At the VASP (PBEsol with hybrid band edges) level, SnS:K (N_K = 10^20.22 cm⁻³, T_growth = 700 °C, anion share = 1) shows a log10 hole carrier concentration (cm-3) of 20.24 and a log10(compensating charge concentration [cm^-3]) of 16.41.
At the r²SCAN level, NbP in I41md, No. 109 shows a heat of formation of -1.11 eV/atom.
At the r²SCAN level, NbTaCsS4 in Cmm2, No. 35 shows a heat of formation of -1.44 eV/atom.
At the GGA-PBE level, NbSeS (0001) in P-3m1, No. 164 shows a vacuum work function of 5.62 eV.
At the DFT code (r2SCAN) level, GaAs doped to 10^20.44 cm⁻³ with zinc, grown at 1000 °C in 10^−1 bar of hydrogen with the anion chemical potential a fraction 0.8 of the way from the anion-poor to the anion-rich limit, and subsequently annealed at 550 °C (remark: in holes, at the solubility limit) shows a common logarithm of the doping limit per cubic centimetre of 20.73.
At the r2SCAN+rVV10 level, vacancy-ordered double perovskite TiK2Cl6 in Fm-3m, No. 225 shows an electron effective mass m* of 3.02 m₀.
According to HSE, RbNdO2 in R-3m (remark: 4f levels left out) has a computed Eg (direct) of 4.86 eV.
According to r²SCAN, GaNiPt2 (111) in P4/mmm, No. 123 (spin-unpolarized) has an E_surf of 1.57 J m-2.
According to GGA-PBEsol, scheelite-type CsTcO4 in I41/a has an atomic volume of 21.0 A^3/atom.
According to r2SCAN+rVV10, TiZnBi2O6 in I4mm, No. 107 has a magnetic moment per atom of 0.00 Bohr magnetons per atom.
According to GGA-PBEsol, SnCuLaSb in P4/nmm, No. 129 has an atomic volume of 24.1 A^3/atom.
At the VASP (PBEsol with hybrid band edges) level, GaP doped to 10^16.75 cm⁻³ with zinc, grown at 850 °C in 10^−1 bar of hydrogen with the anion chemical potential a fraction 0.3 of the way from the anion-poor to the anion-rich limit, and subsequently annealed at 550 °C shows a log10 hole carrier concentration (cm-3) of 16.73, an acceptor level EA of 0.0451 eV, a decimal logarithm of the solubility in atoms per cubic centimetre of 19.24 and a chemical potential excess over saturation of -1.01 eV.